Computed values

r2SCAN predicts that YIrSi3 in I4mm has a Si-p PDOS at EF of 0.110 per eV per atom of any kind.